crystal	space group	functional	remark	result
trigonal GaAlNP	#156	r2SCAN	doubtful	shear modulus (VRH average) 44.81 GPa; E_Hill 119.5 GPa; second-order elastic constant C11 164.3 GPa; second-order elastic constant C12 115.1 GPa; second-order elastic constant C13 62.15 GPa; second-order elastic constant C33 270.5 GPa
Al2AsSb	Pmn21	PET-OMat-S (machine-learned potential)	-	shear modulus (VRH average) 33.70 GPa; E_Hill 84.44 GPa; VRH Poisson's ratio 0.253; empirical-model Hv 5.089 GPa; polycrystalline longitudinal elastic wave velocity vl 5.111 km/s; shear sound speed (polycrystalline) 2.939 km/s